formula  system  theory  remark  result
rupture of the B–O linkage in [BF3-OSiH3]⁻, a molecular cluster model of borosilicate glass, on reaction with OH⁻ under aqueous conditions  3 additional explicit water molecules, 1 M etchant, direct pathway without adduct formation  LC-ωPBE-D3(BJ)/SMD//B3LYP-D4  this method missed its lab check; continuum solvation is poor at so high a charge  free energy of activation ΔG_act (25 °C, max. rise from reactants or any prior minimum) 210.3 kJ mol⁻¹; log10 k (Eyring, per bond, k in s⁻¹, 25 °C, 1 M etchant) -24.1
oxidative reaction between the ClO⁻ ion and the Si–H bond of SiH2(GeH3)–H (model cluster for SiGe) in aqueous medium  microsolvated by 3 additional H2O, c(etchant) = 1 mol/L, oxidation in multiple steps  r2SCAN-D4/SMD//B3LYP-D4  this method missed its lab check; only the oxidant's O transfer was searched, and its Cl transfer may be much faster  free energy of activation ΔG_act (25 °C, max. rise from reactants or any prior minimum) 42.3 kJ mol⁻¹; log10 k (Eyring, per bond, k in s⁻¹, 25 °C, 1 M etchant) 5.4
B-O bond breaking by aqueous HF etchant in a B(OH)2-OSi(OH)3 cluster model of BSG (borosilicate glass)  associative alternative to the lowest reaction path identified, at 1 M etchant with 4 more explicit waters  PBE0-D3(BJ)/SMD//B3LYP-D4  this method missed its lab check  free energy of activation ΔG_act (25 °C, max. rise from reactants or any prior minimum) 48.2 kJ mol⁻¹
the aqueous cleavage of the Hf-O bond of Hf(OH)3-OHf(OH)3 (a cluster model of HfO2) by H2PO4⁻  3 further explicit waters, etchant at 1 mol/L, a path on which the metal first binds the new group  r2SCAN-D4/SMD//B3LYP-D4  this method missed its lab check; the metal has fewer neighbors than in many solids, so may react far more easily than its film; the metal may hold too few waters; ωB97M-V's barriers on metals are below measured ones; forms with a further bridge, which can be much lower, were left out  free energy of activation ΔG_act (25 °C, max. rise from reactants or any prior minimum) 39.1 kJ mol⁻¹; log10 k (Eyring, per bond, k in s⁻¹, 25 °C, 1 M etchant) 5.9
Si–N bond cleavage by aqueous H2F3⁻ in the silicon nitride cluster model Si(NHSiH3)F2-NHSiH3  microsolvated by 3 extra waters, 1 mol/L etchant, associative route  ωB97M-V/SMD//B3LYP-D4  this method missed its lab check; rough, as its top isn't a saddle; ωB97M-V's Si-N barriers are far below those from measured etch rates  free energy of activation ΔG_act (25 °C, max. rise from reactants or any prior minimum) 54.4 kJ mol⁻¹; log10 k (Eyring, per bond, k in s⁻¹, 25 °C, 1 M etchant) 3.3
breaking of the Ti-O bond in a cluster model of TiO2, Ti(OH)F2-OTi(OH)3, on reaction with H3PO4 in the aqueous phase  explicit solvation by 3 extra H2O, etchant conc. 1 M, alternate mechanism to the lowest found, via initial addition of the new ligand to the metal  LC-ωPBE-D3(BJ)/SMD//B3LYP-D4  this method missed its lab check; the metal has fewer neighbors than in many solids, so may react far more easily than its film; the metal may hold too few waters; ωB97M-V's barriers on metals are below measured ones; forms with a further bridge, which can be much lower, were left out  free energy of activation ΔG_act (25 °C, max. rise from reactants or any prior minimum) 57.6 kJ mol⁻¹
Si–Si bond cleavage in the silicon cluster model SiH3-SiH3 by HF2⁻ in aqueous solution  associative alternative to the lowest reaction path identified, at 1 M etchant with 2 more explicit waters  ωB97M-V/C-PCM//B3LYP-D4  this method missed its lab check  free energy of activation ΔG_act (25 °C, max. rise from reactants or any prior minimum) 95.6 kJ mol⁻¹
reaction of HBr with the aluminum silicate model compound Al(OH)2(H2O)-OSi(OH)3 to break the Al–O bond under aqueous conditions  via initial addition of the incoming ligand to the metal, 1 M etchant as a preformed complex, 3 added explicit waters  ωB97M-V/C-PCM//B3LYP-D4  this method missed its lab check; the metal has fewer neighbors than in many solids, so may react far more easily than its film; the metal may hold too few waters; ωB97M-V's barriers on metals are below measured ones; forms with a further bridge, which can be much lower, were left out  free energy of activation ΔG_act (25 °C, max. rise from reactants or any prior minimum) 69.5 kJ mol⁻¹; log10 of the Eyring rate constant per bond (s⁻¹) at 25 °C and 1 M preassociated etchant 0.6
the aqueous cleavage of the Si-N bond of Si(NH2)3-NH2 (a cluster model of silicon nitride) by water  6 further explicit waters, in pure water, associative path  LC-ωPBE-D3(BJ)/SMD//B3LYP-D4  this method missed its lab check; ωB97M-V's Si-N barriers are far below those from measured etch rates  free energy of activation ΔG_act (25 °C, max. rise from reactants or any prior minimum) 63.8 kJ mol⁻¹; base-10 logarithm of the per-bond Eyring rate (s⁻¹) in neat water at 25 °C 1.6
Ge-Si bond oxidation in an aqueous medium with H2O2 as the oxidizing agent (SiGe represented by a GeH2(SiH3)-SiH3 cluster)  no additional explicit waters, 1 M etchant, concerted oxidation  ωB97M-V/SMD//B3LYP-D4  this method missed its lab check; ωB97M-V's barriers for Ge and SiGe are far above those from measured etch rates  free energy of activation ΔG_act (25 °C, max. rise from reactants or any prior minimum) 159.0 kJ mol⁻¹; log10 k (Eyring, per bond, k in s⁻¹, 25 °C, 1 M etchant) -15.1; per-bond log_10(k_TST/L mol⁻¹ s⁻¹) at 25 °C in the dilute limit -15.1
aqueous cleavage of the Ti-N bond of Ti(OOH)(OH)2-NHTi(OH)3 (a cluster model of titanium nitride in peroxide) by HO2⁻ (keeping its O-O bond)  explicit solvation by 3 extra H2O, etchant conc. 1 M, alternate mechanism to the lowest found, via initial addition of the new ligand to the metal  LC-ωPBE-D3(BJ)/SMD//B3LYP-D4  this method missed its lab check; the metal has fewer neighbors than in many solids, so may react far more easily than its film; the metal may hold too few waters; ωB97M-V's barriers on metals are below measured ones; forms with a further bridge, which can be much lower, were left out  free energy of activation ΔG_act (25 °C, max. rise from reactants or any prior minimum) 47.3 kJ mol⁻¹
Si-O bond-breaking step in wet etching of Zr silicate by aqueous HF2⁻ (cluster model SiF3-OZr(OH)3)  microsolvated by 3 extra waters, 1 mol/L etchant, associative route  ωB97M-V/SMD//B3LYP-D4  this method missed its lab check; the metal has fewer neighbors than in many solids, so may react far more easily than its film; the metal may hold too few waters; forms with a further bridge, which can be much lower, were left out  free energy of activation ΔG_act (25 °C, max. rise from reactants or any prior minimum) 55.6 kJ mol⁻¹; log10 k (Eyring, per bond, k in s⁻¹, 25 °C, 1 M etchant) 3.0
Si-O scission of Si(CF3)(OH)2-OSiH3 by HF2⁻ in water, modelling a low-k film or a silane-derived monolayer  microsolvated by 3 extra waters, 1 mol/L etchant, associative route  PBE0-D3(BJ)/SMD//B3LYP-D4  this method missed its lab check  free energy of activation ΔG_act (25 °C, max. rise from reactants or any prior minimum) 31.6 kJ mol⁻¹; log10 k (Eyring, per bond, k in s⁻¹, 25 °C, 1 M etchant) 7.3
SiH2(SiH3)-Br + H2O (aqueous Si-Br cleavage assisted by HF, cluster model of halogen-etched Si)  3 added explicit waters, c(etchant) = 1 mol/L, direct no-adduct path instead of the lowest path located  PBE0-D3(BJ)/SMD//B3LYP-D4  this method missed its lab check; rough, as a constrained structure stands in for a saddle  free energy of activation ΔG_act (25 °C, max. rise from reactants or any prior minimum) 34.4 kJ mol⁻¹
the aqueous cleavage of the Si-N bond of SiF3-N(SiH3)2 (a cluster model of silicon nitride) by H3PO4 with H3O⁺  3 further explicit waters, etchant at 1 mol/L, its parts already together, associative path  ωB97M-V/C-PCM//B3LYP-D4  this method missed its lab check; ωB97M-V's Si-N barriers are far below those from measured etch rates  free energy of activation ΔG_act (25 °C, max. rise from reactants or any prior minimum) 54.0 kJ mol⁻¹; log10 of the Eyring rate constant per bond (s⁻¹) at 25 °C and 1 M preassociated etchant 3.3
breaking of the Mo-O bond in a cluster model of MoO3, MoO2(OH)-OMoO2OH, on reaction with HF in the aqueous phase  explicit solvation by 6 extra H2O, etchant conc. 1 M, alternate mechanism to the lowest found, via initial addition of the new ligand to the metal  r2SCAN-D4/SMD//B3LYP-D4  this method missed its lab check; the metal has fewer neighbors than in many solids, so may react far more easily than its film; the metal may hold too few waters; ωB97M-V's barriers on metals are below measured ones; forms with a further bridge, which can be much lower, were left out  free energy of activation ΔG_act (25 °C, max. rise from reactants or any prior minimum) 43.2 kJ mol⁻¹
Ti-O bond breaking by aqueous H2O2 in the TiF3-OSi(OH)3 cluster model of Ti silicate without splitting the etchant's O-O bond  explicit solvation by 3 further H2O, 1 mol dm⁻³ etchant, mechanism in which the metal first coordinates the new ligand  ωB97M-V/C-PCM//B3LYP-D4  this method missed its lab check; the metal has fewer neighbors than in many solids, so may react far more easily than its film; the metal may hold too few waters; ωB97M-V's barriers on metals are below measured ones; forms with a further bridge, which can be much lower, were left out  free energy of activation ΔG_act (25 °C, max. rise from reactants or any prior minimum) 47.0 kJ mol⁻¹; log10 k (Eyring, per bond, k in s⁻¹, 25 °C, 1 M etchant) 4.6
Si-O scission of Si(CH2CH2CF3)(OH)2-OSiH3 by H2O aided by H3PO4 in water, modelling a low-k film or a silane-derived monolayer  microsolvated by 3 extra waters, 1 mol/L etchant, associative route  ωB97M-V/C-PCM//B3LYP-D4  this method missed its lab check  free energy of activation ΔG_act (25 °C, max. rise from reactants or any prior minimum) 103.9 kJ mol⁻¹; log10 k (Eyring, per bond, k in s⁻¹, 25 °C, 1 M etchant) -5.4
the aqueous oxidation of the Si-Si bond of SiH3-SiH3 (a cluster model of silicon) by HO2⁻  1 further explicit water, etchant at 1 mol/L, multistep oxidation  DLPNO-CCSD(T)/CBS//B3LYP-D4 plus ωB97M-V/SMD solvation  this method missed its lab check; with so few waters the barrier may be far off  free energy of activation ΔG_act (25 °C, max. rise from reactants or any prior minimum) 30.8 kJ mol⁻¹; log10 k (Eyring, per bond, k in s⁻¹, 25 °C, 1 M etchant) 7.4
splitting of the silicon model compound SiF3-SiH2F at the Si-Si bond by HF in water  microsolvated by 3 extra waters, 1 mol/L etchant, associative route  PBE0-D3(BJ)/SMD//B3LYP-D4  this method missed its lab check  ΔG‡ at 25 °C (maximum rise in G from the reactants or any prior on- or off-path minimum) 106.1 kJ mol⁻¹; log10 k (Eyring, per bond, k in s⁻¹, 25 °C, 1 M etchant) -5.8
aqueous cleavage of the Si-N bond of Si(OSiH3)2(NH2)-NHSiH3 (a cluster model of silicon oxynitride) by HO2⁻ (keeping its O-O bond)  microsolvated by 3 extra waters, 1 mol/L etchant, associative route  LC-ωPBE-D3(BJ)/SMD//B3LYP-D4  this method missed its lab check; probably overstates the barrier, as another protonated group would leave first; ωB97M-V's Si-N barriers are far below those from measured etch rates  ΔG‡ at 25 °C (maximum rise in G from the reactants or any prior on- or off-path minimum) 44.7 kJ mol⁻¹; log10 k (Eyring, per bond, k in s⁻¹, 25 °C, 1 M etchant) 5.0
breaking of the Al-N bond in a cluster model of AlN, AlCl2(H2O)-NH2, on reaction with HCl in the aqueous phase  via initial addition of the incoming ligand to the metal, 1 M etchant as a preformed complex, 3 added explicit waters  r2SCAN-D4/SMD//B3LYP-D4  this method missed its lab check; the metal has fewer neighbors than in many solids, so may react far more easily than its film; the metal may hold too few waters; ωB97M-V's barriers on metals are below measured ones  free energy of activation ΔG_act (25 °C, max. rise from reactants or any prior minimum) 89.0 kJ mol⁻¹; log10 of the Eyring rate constant per bond (s⁻¹) at 25 °C and 1 M preassociated etchant -2.8
the aqueous cleavage of the Si-C bond of Si(OH)3-CH3 (a cluster model of a low-k organosilicate) by F⁻  4 further explicit waters, etchant at 1 mol/L, associative path  ωB97M-V/SMD//B3LYP-D4  this method missed its lab check  free energy of activation ΔG_act (25 °C, max. rise from reactants or any prior minimum) 159.3 kJ mol⁻¹; log10 k (Eyring, per bond, k in s⁻¹, 25 °C, 1 M etchant) -15.1; per-bond log_10(k_TST/L mol⁻¹ s⁻¹) at 25 °C in the dilute limit -15.1
aqueous cleavage of the Sn-O bond of Sn(OH)3-OZn(OH)(H2O)2 (a cluster model of an oxide of In, Ga, Zn or Sn, such as IGZO or ITO) by H2O2 (keeping its O-O bond)  explicit solvation by 3 further H2O, 1 mol dm⁻³ etchant, mechanism in which the metal first coordinates the new ligand  ωB97M-V/C-PCM//B3LYP-D4  this method missed its lab check; the metal has fewer neighbors than in many solids, so may react far more easily than its film; the metal may hold too few waters; ωB97M-V's barriers on metals are below measured ones; forms with a further bridge, which can be much lower, were left out  free energy of activation ΔG_act (25 °C, max. rise from reactants or any prior minimum) 48.6 kJ mol⁻¹; log10 k (Eyring, per bond, k in s⁻¹, 25 °C, 1 M etchant) 4.3
aqueous oxidation of the Si-Sb bond of SiH2(OH)-SbH2 (a cluster model of antimony-doped silicon) by peracetic acid with HF  3 explicit H2O added, c(etchant) = 1 mol/L, etchant parts already associated, alternative path other than the lowest, multistep oxidation  ωB97M-V/C-PCM//B3LYP-D4  this method missed its lab check; rough, as a constrained structure stands in for a saddle  free energy of activation ΔG_act (25 °C, max. rise from reactants or any prior minimum) 90.7 kJ mol⁻¹
reaction of HCl with the zirconium silicate model compound ZrF3-OSi(OH)3 to break the Zr–O bond under aqueous conditions  1 M preassembled etchant plus 3 more explicit water molecules, initial binding of the incoming ligand at the metal, not the lowest channel identified  ωB97M-V/SMD//B3LYP-D4  this method missed its lab check; the metal has fewer neighbors than in many solids, so may react far more easily than its film; the metal may hold too few waters; ωB97M-V's barriers on metals are below measured ones; forms with a further bridge, which can be much lower, were left out  free energy of activation ΔG_act (25 °C, max. rise from reactants or any prior minimum) 40.0 kJ mol⁻¹
F⁻ attack on a Ti(OH)3-OTi(OH)3 cluster representing TiO2 with Ti–O bond rupture in aqueous medium  explicit solvation by 3 further H2O, 1 mol dm⁻³ etchant, mechanism in which the metal first coordinates the new ligand  r2SCAN-D4/SMD//B3LYP-D4  this method missed its lab check; the metal has fewer neighbors than in many solids, so may react far more easily than its film; the metal may hold too few waters; ωB97M-V's barriers on metals are below measured ones; forms with a further bridge, which can be much lower, were left out  free energy of activation ΔG_act (25 °C, max. rise from reactants or any prior minimum) 49.0 kJ mol⁻¹; log10 k (Eyring, per bond, k in s⁻¹, 25 °C, 1 M etchant) 4.2
the aqueous cleavage of the Si-N bond of Si(NH2)F2-NHSiH3 (a cluster model of silicon nitride) by water (helped by NH3)  3 further explicit waters, etchant at 1 mol/L, associative path  ωB97M-V/C-PCM//B3LYP-D4  this method missed its lab check; ωB97M-V's Si-N barriers are far below those from measured etch rates  free energy of activation ΔG_act (25 °C, max. rise from reactants or any prior minimum) 49.3 kJ mol⁻¹; log10 k (Eyring, per bond, k in s⁻¹, 25 °C, 1 M etchant) 4.2
Si–N bond-breaking reaction of Si(NH2)2(OH)-N(SiH3)2 (a cluster representing silicon nitride) with HF and HCl in water  3 more waters included explicitly, 1 mol dm⁻³ etchant with its components already associated, proceeds associatively  LC-ωPBE-D3(BJ)/SMD//B3LYP-D4  this method missed its lab check; probably overstates the barrier, as another protonated group would leave first; ωB97M-V's Si-N barriers are far below those from measured etch rates  free energy of activation ΔG_act (25 °C, max. rise from reactants or any prior minimum) 54.5 kJ mol⁻¹; log10 of the Eyring rate constant per bond (s⁻¹) at 25 °C and 1 M preassociated etchant 3.2
aqueous Ti-O scission with HF2⁻ as the etching species (Ti(OH)F2-OTi(OH)3 cluster for TiO2)  explicit solvation by 3 extra H2O, etchant conc. 1 M, alternate mechanism to the lowest found, via initial addition of the new ligand to the metal  r2SCAN-D4/SMD//B3LYP-D4  this method missed its lab check; the metal has fewer neighbors than in many solids, so may react far more easily than its film; the metal may hold too few waters; ωB97M-V's barriers on metals are below measured ones; forms with a further bridge, which can be much lower, were left out  free energy of activation ΔG_act (25 °C, max. rise from reactants or any prior minimum) 57.6 kJ mol⁻¹
aqueous Mo-O scission with H2PO4⁻ as the etching species (MoO2(OH)-OMoO2OH cluster for MoO3)  explicit solvation by 3 further H2O, 1 mol dm⁻³ etchant, mechanism in which the metal first coordinates the new ligand  PBE0-D3(BJ)/SMD//B3LYP-D4  this method missed its lab check; the metal has fewer neighbors than in many solids, so may react far more easily than its film; the metal may hold too few waters; ωB97M-V's barriers on metals are below measured ones; forms with a further bridge, which can be much lower, were left out  free energy of activation ΔG_act (25 °C, max. rise from reactants or any prior minimum) 41.9 kJ mol⁻¹; log10 k (Eyring, per bond, k in s⁻¹, 25 °C, 1 M etchant) 5.4
the aqueous oxidation of the Si-Si bond of SiH(OSiH3)(SiH3)-SiH3 (a cluster model of silicon's native oxide) by H2O2 with HCl  3 further explicit waters, etchant at 1 mol/L, its parts already together, one-step oxidation  r2SCAN-D4/SMD//B3LYP-D4  this method missed its lab check  free energy of activation ΔG_act (25 °C, max. rise from reactants or any prior minimum) 80.8 kJ mol⁻¹; log10 of the Eyring rate constant per bond (s⁻¹) at 25 °C and 1 M preassociated etchant -1.4